Computed values

With DFT (r2SCAN), we obtain for O vacancy with added H near the amorphous Al2O3/amorphous InGa3Zn2O8 interface (in the amorphous Al2O3, 0.4 Å away from interface 2) (remark: one site in one model; one charge is only metastable; the passivant doesn't stay bonded at the defect; includes a wider rearrangement of the stack; the same calculation in HSE06 missed its lab check) an E(+3/+1) − E_V, with E_V of amorphous InGa3Zn2O8 of 1.92 eV. Calculations on O vacancy with added H near the amorphous HfO2/amorphous InGa3Zn2O8 interface (in the amorphous HfO2, 1.0 Å away from interface 1) with TASK (remark: one site in one model; the passivant doesn't stay bonded at the defect; includes a wider rearrangement of the stack; the same calculation in HSE06 missed its lab check) yield an E(+3/+1) − E_V, with E_V of amorphous InGa3Zn2O8 of 2.30 eV.